Simulation summary

When GeSiC$_{2}$ [P-6m2, hexagonal] is calculated with rev-vdW-DF2, the volume is 15.1 Å³/atom.
When Na2CdSnCl6 [R3] is calculated with DFT-PBEsol, the electron effective mass is 0.74 m_e.